[r²SCAN] Ta2FeCoPd4 [Cmmm, orthorhombic]: density = 12.92 g/cm³, mean distance to the nearest neighbour = 2.692 Å, lattice constant a = 5.391 Å, lattice constant b = 7.965 Å, lattice constant c = 5.403 Å, mean distance from the Pd site to its 12 nearest neighbours = 2.738 Å
[MEAM (force field)] YPd [Cmcm, orthorhombic]: lowest optical phonon at the zone centre (negative if imaginary) = 12.26 cm⁻¹